adsorbed NO on Ir(111) with preadsorbed Cl at 7.8 atoms/nm², slab area 1.03 × 10⁻¹⁴ cm² per cell by optB88-vdW//rev-vdW-DF2 (remark: the same calculation in rev-vdW-DF2 missed its lab check on clean surfaces; the layer rearranges into a higher form than its reference, and a lower one may exist; the search may have missed a lower arrangement of the layer) => chemisorption or physisorption energy (negative if bound) -1.91 eV, E<sub>ads</sub> − E<sub>ads</sub>(clean surface), positive if weaker 0.23 eV
N on Si's site near the interface of pseudomorphic Si0.75Ge0.25 on Si(001), at a depth of 7.9 Å in the Si<sub>0.75</sub>Ge<sub>0.25</sub> from interface 1, with 1 Ge + 3 Si as nearest neighbors by HISS (remark: one site in one model; shallow levels aren't counted) => preferred charge state in the p-type limit (Fermi level at the Si<sub>0.75</sub>Ge<sub>0.25</sub> VBM) 1 e, equilibrium charge state with E<sub>F</sub> at the conduction band edge of Si<sub>0.75</sub>Ge<sub>0.25</sub> -1 e
gas-phase ligand exchange ScCp2Cl + SiH3N(CH3)2 → Sc(N(CH3)2)Cp2 + SiH3Cl by ωB97X-D3(BJ) => internuclear separation of the reacting Sc–Cl bond in the first reactant 2.37 Å, Mayer bond order (MBO) of the reactive Sc–Cl bond in the first reactant 1.00, Hirshfeld charge of Sc in the first reactant 0.44 e, Si–N bond length (reacting bond, second reactant) 1.72 Å, Mayer bond order of the second reactant's reacting silicon–nitrogen bond 1.11, net atomic charge of Si in the second reactant from Hirshfeld analysis 0.34 e
amorphous InGaZnO<sub>4</sub> surface at a coverage of 6.9 OH per nm², surface Zn atom (bonded to 4 O; 2.6 Å below the adsorbate-free surface's top heavy atom) beside reacted Zr(NEtMe)4 (turned into C12H33N4Zr (with H from the slab, on Ga and O)), adsorbed at a surface density of 0.43 × 10¹⁴ per cm² by PBEsol ΔSCF on r2SCAN+rVV10 geometries (remark: its lab check passed, but had no case like this; one small patch, and a learned potential made the glass; the surface is metastable, as it has a lower form; other products may be lower) => ΔBE(Zn 2p3/2) vs. the substrate peak 0.25 eV
gaseous GeMe3(iPr), name: isopropyltrimethylgermane by CCSD(T)//ωB97X-D3(BJ) (remark: not checked against measurements) => IE_v 9.37 eV, adiabatic ionization energy 8.36 eV
wurtzite ZnO in P63mc, interstitial N, charge 0, spin 1/2, about Cs symmetry, nucleus: Zn with 4 O at 1.93 to 1.97 Å, 2.69 Å from the atom with the most spin, mean of 2 alike by DD-PBE0 on HSE06 geometries (remark: the isotropic part lacks core polarization) => ⁶⁷Zn Fermi contact parameter a 11.7 MHz, b(⁶⁷Zn) (hyperfine convention A∥ = a + 2b) 2.17 MHz
distorted cubic TaN(100) without adsorbates, C atom (bonded to 2 F and C, and to Ta of the surface; C-F 1.38 to 1.42 Å, C-C 1.53 Å, C-surface Ta 2.27 Å) of intact adsorbed hexafluorobutadiene, adsorbed at a surface density of 0.65 × 10¹⁴ per cm² by r2SCAN ΔSCF on r2SCAN+rVV10 geometries (remark: its lab check passed, but had no case like this; the thin slab distorts; the surface is metastable, as it has a lower form; the slab is probably too thin, so it may be 0.4 eV off; at best metastable, as a reacted form is lower) => E<sub>B</sub>(C 1s) (E<sub>F</sub> = 0, calibrated to one experimental line) 288.25 eV
In-Ga-O in the amorphous phase (In:Ga at. ratio 1:1), O atom (bonded to 2 In and 1 Ga; 3.39 Å from the defect) at an O vacancy holding one H (charge +1; as H on metal; the missing O was bonded to 3 In and 1 Ga; nearest metals In at 2.0 Å, In at 2.1 Å, Ga at 2.4 Å, In at 2.6 Å and In at 3.8 Å) by DFT-r2SCAN (remark: such values missed their lab check; a learned potential made the glass) => NQCC C_Q for ¹⁷O 2.99 MHz, η<sub>Q</sub> 0.73
reaction MoOF<sub>4</sub>* + H* → MoOF<sub>3</sub>* + HF* on Mo(110) precovered with 10.7 H per nm², slab area 1.12 × 10⁻¹⁴ cm² per cell by r2SCAN+rVV10//rev-vdW-DF2 (remark: the same calculation in rev-vdW-DF2 missed its lab check on clean surfaces' barriers; the barrier may be too high, as the path starts above the reactants' lowest state; the barrier may be too low, as DFT didn't follow the whole path) => activation energy E<sub>a</sub> (reference: reactants adsorbed separately) 1.77 eV
surface-hydroxylated m-HfO<sub>2</sub>(-111) (2.3 OH_t and 2.3 OH_br per nm²), C atom (in C9H23HfN3; bonded to H, N and C) of the adsorbed product of the step O-Hf(NEtMe)3* + O → O-Hf(NEtMe)2(NMeCHMe)* + OH (earlier: Hf(NEtMe)4 binds at O-H and loses NEtMe as HNEtMe), adsorbed at a surface density of 0.76 × 10¹⁴ per cm² by r2SCAN ΔSCF on r2SCAN+rVV10 geometries (remark: its lab check passed, but had no case like this; the product may have lower forms; about the mean of a spin-split line) => C 1s BE (vs. E<sub>vac</sub> of the adsorbate-free surface, one-point calibration to experiment) 289.49 eV
gas-phase oxidative addition Ir(Me-amd)(CO) + H2 → IrH2(Me-amd)(CO), Me-amd: N,N'-dimethylacetamidinate by ωB97M-V//ωB97X-D3(BJ) (remark: this method missed its lab check on transition metals' reaction enthalpies) => Δ<sub>r</sub>H(298 K) -182.0 kJ mol⁻¹, Gibbs free energy of reaction at 100 °C and 1 bar -136.4 kJ mol⁻¹, Gibbs free energy of reaction at 200 °C and 1 bar -123.8 kJ mol⁻¹, Gibbs free energy of reaction at 300 °C and 1 bar -111.1 kJ mol⁻¹, Gibbs free energy of reaction at 400 °C and 1 bar -98.4 kJ mol⁻¹
RuSi in Pm-3m, vanadium-on-ruthenium substitution by PBEsol on r2SCAN geometries (remark: not checked against measurements; the lone guest isn't fully relaxed) => heat of solution of vanadium (references: bulk V and bulk Ru) 0.97 eV
Si<sub>2</sub>H<sub>6</sub>* → 2SiH<sub>3</sub>* step on Si-terminated Mo<sub>3</sub>Si(110) + 5.9 I/nm², slab area 1.35 × 10⁻¹⁴ cm² per cell by harmonic transition-state theory on RPBE//rev-vdW-DF2 (remark: the layer rearranges into a higher form than its reference, and a lower one may exist) => log10 of the reactive uptake coefficient at 300 °C, excluding site blocking by the layer -30.4
α-Al<sub>2</sub>O<sub>3</sub> in R-3c, chromium-on-aluminum substitution (Cr<sub>Al</sub>), charge +2, spin 1/2, about C1 symmetry, nucleus: Cr with 6 O at 1.68 to 1.98 Å, part of the defect and with the most spin by PBEsol on HSE06 geometries (remark: transition-metal guests' couplings missed their lab check; the orbital term is left out, and may be large) => isotropic ⁵³Cr hyperfine coupling constant 27.8 MHz, anisotropic hyperfine constant b of ⁵³Cr (A∥ = a + 2b) 24.5 MHz
rutile GeO<sub>2</sub> in P4<sub>2</sub>/mnm, technetium-on-germanium substitution (Tc<sub>Ge</sub>), charge +2, spin 1/2, about D2h symmetry, nucleus: Ge with 6 O at 1.84 to 1.92 Å, 2.96 Å from the atom with the most spin, mean of 2 alike by r2SCAN on HSE06 geometries (remark: the isotropic part lacks core polarization) => ⁷³Ge Fermi contact hyperfine interaction -39.4 MHz, anisotropic ⁷³Ge hyperfine coupling constant b (A∥ = a + 2b) -1.30 MHz
Ruddlesden-Popper form of Sr<sub>4</sub>Zr<sub>3</sub>O<sub>10</sub>, (001) epilayer, biaxial strain 0%, SG P21/c, ideal R-P axes, a ≤ b by DFT (LDA) (remark: the same calculation in r2SCAN+rVV10 missed its lab check; the Ruddlesden-Popper cell can't hold tilts that may lower it; r2SCAN+rVV10 missed a lab check of how strain shifts anatase's soft mode) => frequency of the soft mode polarized along a 143 1/cm, polar soft-mode frequency ω<sub>SM</sub> along b 143 1/cm, wavenumber of the soft transverse optical phonon polarised along c 156 1/cm, proportion of the ionic dielectric response along a arising from the soft phonon 0.19, soft-mode share of the b-axis lattice permittivity 0.19, fractional soft-mode contribution to ε<sub>ion</sub> along c 0.20
amorphous WO3, reaction W-O + H2O → W-OH + H-O of one molecule with one W-O bond, at one 1.84 Å bond picked for a low product, with the attacked W bonded to 4 O, and the leaving O to 2 W at an angle of 122° to the bond by r2SCAN+rVV10 (remark: this method missed its lab check on reaction energies; a learned potential made the glass; its cells are open ones, with large voids; the search is unsure in glasses with a metal) => energy of reaction from the separated gas molecule and glass, negative when energetically favored -1.32 eV
Ga<sub>2</sub>O<sub>3</sub> with an amorphous structure, O atom (bonded to 3 Ga; 3.23 Å from the defect) (the higher in shift of 2 such) at interstitial H (charge -1; as a hydroxyl; nearest metals Ga at 2.4 Å, Ga at 2.6 Å, Ga at 2.6 Å, Ga at 2.7 Å and Ga at 2.8 Å) by DFT-r2SCAN (remark: not checked against measurements; a learned potential made the glass; metals trap two of the electrons; includes a lasting rearrangement of the glass; without the cell's charged background, about 0.2 eV higher per unit of positive charge; with the core hole its sign may differ) => O 1s binding energy shift in the initial-state approximation, relative to the O mean in the pristine film -0.31 eV, initial-state O 1s core-level binding energy shift relative to the same atom in the defect-free structure -0.40 eV
CuInP<sub>2</sub>S<sub>6</sub>-type monolayer of CuLaP<sub>2</sub>S<sub>6</sub>, in a form with the mobile ion in the middle plane, moved towards the other metal, on the polar form's lattice by DFT-r2SCAN (remark: not checked against measurements) => E − E<sub>polar</sub> 266.88 meV per 10-atom cell
polar orthorhombic (Pca21) HfO2 with Ba on 3.12% of the cation sites and Mo on 3.12% of the cation sites, stress-free, one quasi-random Hf30BaMoO64 cell, single domain, axis 1 the long one and 3 along the polarization as counted from fluorite by r2SCAN+rVV10 (remark: not checked against measurements) => e31 -2.52 C m⁻², e32 -1.63 C m⁻², e15 -0.30 C m⁻², e24 0.73 C m⁻²
Sn substituting for Ru at the Σ3 (112)[1-10] symmetric tilt grain boundary in CsCl-type RuAl, solute coverage of 1.15 nm⁻² by DFT-r2SCAN (remark: not checked against measurements) => most-stable-site segregation energy, bulk RuAl same-site reference, negative when bound -0.50 eV
a Si dangling bond (backed by two Si and one O) near the interface of SiO2 on Si0.75Ge0.25(001) strained to Si, 0.7 Å into the Si0.75Ge0.25 from interface 2, total charge 0, reaction: Si• + H2 → Si-H + H by r2SCAN+rVV10 (remark: one path at one site in one model; the same calculation in HSE06 missed its lab check) => ΔE<sub>rxn</sub> (separated reactants → separated products) 1.27 eV
In-Zn-O in the amorphous phase (In:Zn at. ratio 1:1), Zn atom (bonded to 4 O; 2.66 Å from the defect) at an O vacancy holding one H (charge +1; as H on metal; the missing O was bonded to 3 In; nearest metals In at 1.9 Å, In at 2.3 Å, In at 2.6 Å, Zn at 3.3 Å and Zn at 3.3 Å) by LAK on r2SCAN geometries (remark: such values missed their lab check; a learned potential made the glass; includes a lasting rearrangement of the glass) => ⁶⁷Zn NMR quadrupolar coupling parameter C_Q 22.3 MHz
Ru<sub>2</sub>Al<sub>3</sub> in I4/mmm, free-standing 0.36 nm thick (101) film, 6-atomic-layer slab with two Al-terminated surfaces, each cleaved 0.58 Å above the underlying Al layer by DFT-r2SCAN (remark: this method missed its lab check on elements' work functions; partly reconstructed from the ideal cut) => workfunction ϕ 3.76 eV
SiH3N(CH3)2 adsorbed on Si-terminated MnP-type RhSi(011) (axes b < a < c) precovered with 3.8 N(CH3)2 per nm², slab area 1.58 × 10⁻¹⁴ cm² per cell by RPBE//rev-vdW-DF2 (remark: the same calculation in rev-vdW-DF2 missed its lab check on clean surfaces; an adsorbed state may be short-lived; it may split as it lands; it binds differently on the clean surface) => E<sub>ads</sub> − E<sub>ads</sub>(clean surface), positive if weaker 1.22 eV
ZnF<sub>2</sub>(110) surface, ligand transfer F* + SiCl3(CH3) → Cl* + SiFCl2(CH3), which hands Cl to a top Zn atom (originally bonded to 5 F), periodic surface cell, 1.65 nm² in area by ωB97M-V//r2SCAN+rVV10 (remark: not checked against measurements) => E<sub>ads</sub> of the reactant prior to reaction (more negative = stronger binding) -0.95 eV, ΔE<sub>r</sub> from isolated reactants to desorbed products -0.79 eV, ΔE from separated reactants to adsorbed products, prior to desorption -1.23 eV, E<sub>des</sub> of the gaseous product 0.44 eV
a bilayer of GaSe-type Ga2SSe (Se-Ga-Ga-S from the bottom) on GaSe sliding from AbbA BccB to AbbA CaaC stacking, sites lettered from the bottom, anions in capitals, strained to a common lattice by HSE06-D3(BJ) on r2SCAN+rVV10 geometries (remark: not checked against measurements) => change in the vacuum-to-vacuum electric potential difference, top minus bottom 32.4 mV, switchable vertical polarization in 2D (half the absolute difference in areal dipole density between the two states) 0.143 pC/m
an O vacancy near the interface of amorphous HfO2 on amorphous SiO2, 0.8 Å into the amorphous SiO2 from interface 1 by HISS (remark: one site in one model; shallow levels aren't counted; a nearby site is lower; a lower state of another sort isn't counted; includes a wider rearrangement of the stack) => lowest-formation-energy charge state with the Fermi level at the valence band edge of amorphous HfO<sub>2</sub> 2 e, stable charge state at the CBM of amorphous HfO<sub>2</sub> -2 e
substrate-free cubic CeO<sub>2</sub> film (Fm-3m fluorite phase, (111) orientation, 6 cation layers), p(1×2), clean surfaces, 1 Zr on Ce sites per 102 Å², dopants one cation layer below the surface by PBEsol on r2SCAN+rVV10 geometries (remark: not checked against measurements) => solution energy (taking up monoclinic ZrO2 and giving off fluorite CeO2) 0.567 eV per Zr, vacuum-level step change ΔΔE_vac (doped minus undoped, dopant side minus opposite side) 0.00 eV
α-cristobalite SiO<sub>2</sub>(101) surface with 4.9 single silanol groups per nm², band of the torsion of OH bonded to Si (mixed with the bend of OH bonded to Si; one mode per cell) at the reacting site after the step O-HfI3* + NH3 → O-HfI2(NH2)* + HI (earlier: HfI4 binds at O-H and loses I as HI), computational cell 1.6 nm² in area by DFT-PBEsol (remark: such values missed their lab check in r2SCAN+rVV10; another conformer than in r2SCAN+rVV10; the product may have lower forms) => ω<sub>harm</sub> 938 1/cm
diamond cubic Si, arsenic-platinum pair (As<sub>Si</sub>–Pt<sub>Si</sub>), lowest-energy configuration for each charge state by DD-r2SCAN => donor level (0/+) above E<sub>v</sub> 0.57 eV, shift per unit pressure of the (+1/0) defect level measured from the valence band edge, E<sub>T</sub> − E<sub>V</sub> 2 meV/GPa, d(E<sub>C</sub> − E<sub>T</sub>)/dp, +1/0 level -19 meV/GPa
the transition state of the gas-phase protolysis Si(CH3)4 + HBr → SiBr(CH3)3 + CH4, singlet path by ωB97X-D3(BJ) => d(Si–C) of the breaking bond 2.22 Å, Si-C Mayer bond order (breaking bond) 0.51, d(H–Br) of the breaking bond 2.03 Å, H-Br Mayer bond order (breaking bond) 0.31, forming Si–Br bond length 3.04 Å, Mayer bond order of the incipient Si···Br bond 0.25